Q: What does r2SCAN+rVV10//rev-vdW-DF2 give for CHNH adsorbed on Si-terminated Mo3Si(110) (remark: the same calculation in rev-vdW-DF2 missed its lab check)?
A: The formation energy relative to CH4(g), NH3(g) and H2(g) is 1.49 eV.

Task: estimate the ωB97M-V/SMD//B3LYP-D4 result for the intermediate in the aqueous cleavage of the Si-F bond of SiH3-F by water (helped by HF) (3 further explicit waters, etchant at 1 mol/L, associative path; at this point: adduct).
Answer: WBI of the Si–F bond to the leaving group 0.54, IAO net charge q(Si) of the central atom 1.07 e, partial charge on the leaving fluorine from intrinsic atomic orbital analysis -0.63 e and Wiberg bond order (WBO) of the new silicon–oxygen bond 0.18

Task: estimate the BEEF-vdW on rescaled rev-vdW-DF2 geometries result for inward diffusion of F at the Si-terminated TaSi2(10-12) surface (1.0 F atoms/nm², from its most stable site up to 2.15 Å deep to that 2.15 to 4.3 Å deep) (remark: not checked against measurements; a host atom moved far off its site; the saddle leads to a state with a displaced host atom).
Answer: overall classical barrier height (ZPE excluded) 1.23 eV

Task: estimate the PBEsol (partly with r2SCAN force constants) + T-matrix and Boltzmann transport result for a Mn substitutional on C in 4H-silicon carbide (4H, C(k) site, q = +2, 3 unpaired electrons, off-center Mn resembling an interstitial-vacancy pair, phonon-carrier scattering neglected, defect concentration 1×10²⁰ cm⁻³) (remark: the same calculation in r2SCAN missed its lab check on dopants that give free carriers; the defect's scattering is probably a little low; leaves out scattering by the defect's spin or reorientation; from a small supercell, whose images affect the defect strongly).
Answer: κ_lat perpendicular to c at 300 K 128 W/(m K) and lattice thermal conductivity along the c axis at 300 K 124 W/(m K)

Q: What does PBE0-D3(BJ) give for the gas-phase reaction Co(SiH3)(CO)4 → Co(SiH3)(CO)3 + CO (remark: this method missed its lab check)?
A: The BDE at 298 K is 156.0 kJ mol⁻¹ and the reaction entropy at 298 K and 1 bar is 158 J/(mol K).

Q: What does r2SCAN-D4/SMD//B3LYP-D4 give for HCl attack on a Ge(OH)2F-OSiH3 cluster representing oxidized SiGe with Ge–O bond rupture in aqueous medium (3 additional explicit water molecules, 1 M preassociated etchant, associative pathway) (remark: this method missed its lab check)?
A: The Gibbs energy of activation at 25 °C taken as the largest increase from the reactants or any preceding minimum is 31.2 kJ mol⁻¹ and the log10 of the pseudo-first-order Eyring rate constant per bond in s⁻¹ at 25 °C and 1 mol/L preassociated etchant is 7.3.

Task: estimate the LDA result for Gd-doped polar orthorhombic HfO2 (Pca2₁) with Gd on 6.25% of cation sites and charge-compensating vacancies on 1.56% of O sites (biaxially strained (+3%) (001) film, one Hf30Gd2O63 special quasi-random supercell, monodomain state, direction 1 the long axis and direction 3 the polar axis, with P measured from fluorite) (remark: not checked against measurements).
Answer: e33 -2.34 C/m2, e31 -3.06 C/m2, e32 -1.94 C/m2, e15 -0.64 C/m2 and e24 0.38 C/m2

Task: estimate the r2SCAN result for a Zn atom (bonded to 4 O; 2.51 Å from the defect) at interstitial H (charge -1; as H on metal; nearest metals In at 1.8 Å, Zn at 2.0 Å, Zn at 2.4 Å, Zn at 2.5 Å and In at 3.2 Å) in low-density amorphous InGaZnO4 (5.24 g/cm³) (remark: not checked against measurements; a learned potential made the glass; usually not the lowest form at this charge; without the cell's charged background, about 0.2 eV higher per unit of positive charge; with the core hole its sign may differ).
Answer: Zn 1s XPS binding energy shift (initial-state approximation) referenced to the mean of all Zn sites in the defect-free film -0.30 eV and ΔE_B(Zn 1s, initial state) with respect to the same site in the defect-free cell -0.17 eV

Q: What does PBEsol ΔSCF on r2SCAN+rVV10 geometries give for a C atom (bonded to 3 H and Ti; one of 2 alike) of gaseous bis(cyclopentadienyl)dimethyltitanium (TiCp2Me2) (isolated-molecule calculation)?
A: The C 1s CEBE (vs. vacuum, calibrated to one measured line) is 288.47 eV and the C 1s BE shift from C with 4 bonded H neighbors in CH4 vapor is -2.37 eV.

Task: estimate the r2SCAN result for Ga-site Fe at the 30° As-core Shockley partial in GaAs (F-43m) (Burgers vector 1/6⟨112⟩, line along ⟨110⟩, glide plane (111), core structure: glide set, with its core atoms paired along the line, one defect per 16.0 Å of line) (remark: this method missed its lab check in Si).
Answer: E_b to the dislocation (q = 0, E_b > 0 attractive) 0.25 eV

Task: estimate the PBE0-D3(BJ)//ωB97X-D3(BJ) result for the gas-phase dissociative electron attachment e⁻ + iPr-amd → CH3CNCH(CH3)2⁻ + NiPr (parent molecule: the neutral radical of the N,N'-diisopropylacetamidinato ligand) (remark: not checked against measurements).
Answer: thermochemical reaction threshold ΔE(0 K) 2.96 eV

Task: estimate the r2SCAN result for AlN (P63mc) (B4 structure, tensile axis ∥ [0001], uniaxial stress state).
Answer: tensile Cauchy stress σ at a strain of 1% 3.53 GPa, tensile Cauchy stress σ at a strain of 2.5% 8.98 GPa, tensile Cauchy stress σ at a strain of 5% 18.1 GPa, tensile Cauchy stress σ at a strain of 7.5% 26.7 GPa, tensile Cauchy stress σ at a strain of 10% 34.2 GPa and tensile Cauchy stress σ at a strain of 12.5% 39.8 GPa

Task: estimate the r2SCAN result for an In atom (bonded to 5 O and 1 H; to 5 O without the defect; 2.04 Å from the defect) at interstitial H (charge -1; as H on metal; nearest metals In at 1.9 Å, In at 2.0 Å, In at 2.2 Å, Zn at 2.9 Å and Ga at 3.2 Å) in a-InGaZnO (In:Ga:Zn = 2:2:1) (remark: such values missed their lab check, which had only other elements; a learned potential made the glass; usually not the lowest form at this charge).
Answer: C_Q(¹¹⁵In) -339 MHz and quadrupolar asymmetry parameter η_Q 0.46

Q: What does DD-PBE0 give for amorphous indium zinc oxide (5:1 In:Zn) with one O replaced by N (oxygen site, original nearest neighbors: Zn 2.07 Å, In 2.16 Å, In 2.19 Å, In 2.33 Å) (remark: a learned potential made the glass; not checked against measurements, and a related check on crystals missed; one site in one model)?
A: The ΔE for filling V_O with ½N2 (q = 0 → -1, E_F = E_CBM, negative if favorable) is 0.21 eV and the ΔE for filling V_O with ½N2 (q = +2 → -1, E_F = E_CBM, negative if favorable) is 1.41 eV.

Task: estimate the HISS result for the point defect Ca_Hf in monoclinic HfO2 (net spin moment: 1 μB for charge -1, 0 μB for charge -2) (remark: one charge is never the lowest (negative U); the host also self-traps holes; such values missed their lab check).
Answer: vertical optical ionization energy, hole to the valence band, initial charge state -1 2.96 eV

Q: What does r2SCAN give for F at the Mo(110)/TiN(111) coincidence interface with Ti-terminated TiN (areal solute density 1/0.98 nm⁻², commensurate 14:13 surface cells, θ = 0.8°, ε(TiN) = 0.2%, -2.7%) (remark: this method missed its lab check; an idealized interface, with no sites tried inside the TiN)?
A: The ΔW_sep per solute atom (Rice-Wang), solute on the Mo fracture surface, negative for embrittlement is -2.25 eV and the ΔW_sep (solute on the Mo fracture surface) is -0.37 J m-2.

Q: What does HSE06-D3(BJ)//r2SCAN+rVV10 with a ωB97M-V cluster correction give for the etch step (*O)3TiF + HF(g) + H2O(g) → (*O)2TiF2···*OH + H2O(g) (HF adding across the Ti-O back bond, with H2O as the proton's relay; Ti in place of the reacting Si atom) on single-silanol-terminated (101) surface of α-cristobalite SiO2 with a hydroxyl density of 4.9 nm⁻² (in-plane cell area of 1.63 nm²) (remark: not checked against measurements; a lower adsorbed state, with the proton already passed, may exist)?
A: The energy change on co-adsorbing the two unreacted molecules (negative means bound) is -1.43 eV.

Task: estimate the r2SCAN + transition-state theory with r2SCAN vibrations result for Os-Al divacancy in Os2Al3 (I4/mmm) (remark: this method missed its lab check on diffusion in compounds; a lower path may exist; uses lower magnetic states in which it wasn't relaxed; an unusually small prefactor, for which the harmonic approximation is untested).
Answer: log10 of the defect diffusion coefficient along the c axis in cm²/s at 300 °C -35.4

Q: What does ωB97M-V/SMD//B3LYP-D4 give for the aqueous cleavage of the Si-O bond of Si(CH3)2-O in the ring Si(CH3)2O(SiH2O)2 (a cluster model of a low-k organosilicate) by OH⁻ (3 additional explicit H₂O, etchant at 1 mol L⁻¹, associative reaction path) (remark: this method missed its lab check; the change with temperature is unreliable)?
A: The Gibbs energy of activation at 80 °C taken as the largest increase from the reactants or any preceding minimum is 69.1 kJ mol⁻¹ and the log10 of the Eyring rate constant per bond (s⁻¹) at 80 °C and 1 M etchant is 2.6.

Q: What does HSE06-D3(BJ)//r2SCAN+rVV10 give for the reaction AlCl* + F* + HCl(g) → AlCl2* + HF(g) at a top Al atom (originally bonded to 5 F) on amorphous-state AlF3 (cell area 1.39 nm²) (remark: not checked against measurements; one site of one small amorphous model)?
A: The ΔE_uptake of the ligand is 0.33 eV.

Q: What does r2SCAN+rVV10 give for a freestanding (100)-oriented film of GeO2 in the α-PbO2 structure (Pbcn, 4 cation layers thick) (4.3 x 5.3 x 4.8 Å reference cell for hkl, uncovered surfaces) (remark: not checked against measurements)?
A: The average bond length of 2-fold coordinated surface O is 1.79 angstrom, the average Bader charge of surface O_2c is -1.16 e, the average bond length of 3-fold coordinated surface O is 1.89 angstrom and the average Bader charge of surface O_3c is -1.29 e.

Q: What does B2GP-PLYP-D3(BJ)//ωB97X-D3(BJ) give for the gas-phase dissociative electron attachment e⁻ + ZnMe(O2CH) → ZnMe + O2CH⁻ (remark: not checked against measurements)?
A: The thermochemical reaction threshold ΔE(0 K) is 1.14 eV.

Q: What does RPBE//rev-vdW-DF2 give for an adlayer of atomic Cl on Ru(0001) (1.02 nm² cell)?
A: The ΔE_f per adsorbate at 8.8 nm^-2 vs. Cl2(g), mean is -1.64 eV, the ΔE_f per adsorbate at 10.8 nm^-2 vs. Cl2(g), mean is -1.32 eV and the ΔE_f per adsorbate at 11.8 nm^-2 vs. Cl2(g), mean is -1.22 eV.

Task: estimate the r2SCAN-D4//PBE0-D3(BJ) result for the gas-phase reaction SiBr(CH3)3 → C2H6 + SiBrCH3 (remark: not checked against measurements).
Answer: 298 K enthalpy of reaction 259.3 kJ mol⁻¹

Q: What does ωB97X-D3(BJ) give for gaseous MgCl⁻ (singlet, anion of: magnesium monochloride)?
A: The Mg partial atomic charge (Hirshfeld) is -0.44 e and the Cl partial atomic charge (Hirshfeld) is -0.56 e.

Q: What does optB88-vdW//rev-vdW-DF2 give for the surface reaction CH4* → CH3* + H* on the Si-terminated IrSi(011) surface (axes b < a < c) (remark: not checked against measurements)?
A: The Δ_rE for separately adsorbed species is -0.34 eV.

Task: estimate the DD-PBE0 on HSE06 geometries result for Ge on Si's site next to interstitial Fe in diamond cubic Si (Fd-3m) (charge +1, spin 3/2, about Cs symmetry, nucleus: Si with 3 Si at 2.35 Å and 1 Ge at 2.39 Å, 4.62 Å from the atom with the most spin).
Answer: net spin within the atom's Voronoi cell 0.008 electrons

Q: What does LDA give for rutile TiO2 codoped with 1 In_Ti and 1 Sb_Ti per 8 f.u. (lowest-energy ordering found, stress-free Cm structure, ideal rutile setting with a ≤ b, clamped single-domain response at 0 K) (remark: the same calculation in r2SCAN+rVV10 missed its lab check; the cell is polar, so this may be a frozen ferroelectric's response; undoped rutile TiO2 comes out much too soft)?
A: The smallest principal component of the static permittivity tensor is 70.3, the intermediate principal static dielectric constant is 85.1 and the static relative permittivity ε_r (maximum principal value) is 126.

Q: What does r2SCAN give for interstitial-type H defect near the boundary of non-crystalline Al2O3 on non-crystalline InGa3Zn2O8 (amorphous Al2O3 layer, 5.7 Å away from interface 2, bonded to 1 oxygen when the charge is +1 and to 2 aluminum when it is -1) (remark: one site in one model; one charge is only metastable; its depth differs with its charge; the same calculation in HSE06 missed its lab check)?
A: The defect level (+1/-1) above E_V of a-InGa3Zn2O8 is 2.94 eV.

Task: estimate the optB88-vdW//rev-vdW-DF2 result for SiI* on Co/Si-terminated CoSi(100) (remark: the same calculation in rev-vdW-DF2 missed its lab check; some starts fell apart, so it may be short-lived).
Answer: formation energy relative to SiH4(g), HI(g) and H2(g) -1.92 eV

Q: What does ωB97M-V//ωB97X-D3(BJ) give for gaseous HfCp2H2 (name: bis(cyclopentadienyl)dihydridohafnium)?
A: The Hf 5d weight in the excess-electron MO of the relaxed anion is 64 %, the C 2p weight in the excess-electron MO of the relaxed anion is 30 %, the excess-electron MO fraction outside the free atoms' occupied AO shells (optimized anion) is 5 % and the root-mean-square orbital radius r_rms of the excess electron (relaxed anion) is 2.1 angstrom.

Task: estimate the RPBE result for an asymmetric 82-degree grain boundary with boundary planes (-5 5 -6) and (2 1 -1) in theta-phase CuAl2 (remark: not checked against measurements; sensitive to the k-points).
Answer: γ_GB 0.27 J m-2